Computed values

r2SCAN+rVV10 run on monoclinic K3PmDy2Se6 (C2/m, no. 12) finished: distance to the next valence band = 0.00 eV
r2SCAN+rVV10 run on trigonal Cd5O4(OH)2 (P-3m1, no. 164) finished: distance to the next valence band = 0.00 eV
r2SCAN+rVV10 run on trigonal Ba3Mg2Cu2Sb4 (P-3m1, no. 164) finished: distance to the next valence band = 0.00 eV
r²SCAN run on triclinic Er2(C2O4)(HPO3)2·4H2O (P-1, no. 2) finished: distance to the next valence band = 0.04 eV
r²SCAN run on Rb3BiO3 (P213) finished: distance to the next valence band = 0.00 eV
r2SCAN+rVV10 run on orthorhombic C6H5BrN2O2 (Pna21, no. 33) finished: distance to the next valence band = 0.00 eV
r2SCAN+rVV10 run on tetragonal CaBi3O4Br3 (I4mm, no. 107) finished: distance to the next valence band = 0.25 eV
r²SCAN run on alpha-CsReO4 (I41/amd, no. 141) finished: distance to the next valence band = 0.00 eV
r2SCAN+rVV10 run on monoclinic Ca4SbAsBr2 (P2/m, no. 10) finished: distance to the next valence band = 0.14 eV
r²SCAN run on rhombohedral Y6CrO12 (R-3, no. 148) finished: distance to the next valence band = 0.00 eV
r2SCAN+rVV10 run on rhombohedral Cs2Rb2HgSb2 (R-3m, no. 166) finished: distance to the next valence band = 0.25 eV
r²SCAN run on calciborite (CaB2O4) (Pccn, no. 56) finished: distance to the next valence band = 0.00 eV
r2SCAN+rVV10 run on cubic TlAg3HfTe4 (P-43m, no. 215) finished: distance to the next valence band = 0.00 eV
r2SCAN+rVV10 run on orthorhombic C4H12Si (Pnma, no. 62) finished: distance to the next valence band = 0.00 eV
r²SCAN run on ZnAl2Se4 (I-4) finished: distance to the next valence band = 0.00 eV
r²SCAN run on rhombohedral Cu3VTe3S (R3m, no. 160) finished: distance to the next valence band = 0.18 eV
r2SCAN+rVV10 run on monoclinic C17H13NO4Ti (P21, no. 4) finished: distance to the next valence band = 0.00 eV
r2SCAN+rVV10 run on triclinic C18H16Cl2N4O2S2 (P-1, no. 2) finished: distance to the next valence band = 0.07 eV
r²SCAN run on Ba3Ga2ZrO8 (P-3m1) finished: distance to the next valence band = 0.00 eV
r2SCAN+rVV10 run on Sr3GeP4 (Pnma) finished: distance to the next valence band = 0.00 eV
r²SCAN run on LiO2 (Pbca) finished: distance to the next valence band = 0.24 eV
r²SCAN run on triclinic RbLiTeO3·2H2O (P1, no. 1) finished: distance to the next valence band = 0.57 eV
r²SCAN run on NaAcW2O8 (I-4) finished: distance to the next valence band = 0.00 eV
r2SCAN+rVV10 run on monoclinic RbKTe5 (Cm, no. 8) finished: distance to the next valence band = 0.94 eV